Computed values

## zincblende SiC, Br_C defect, net charge +1 e
r2SCAN results
isotropic on-site force constant of Br: 13.4 eV/Å²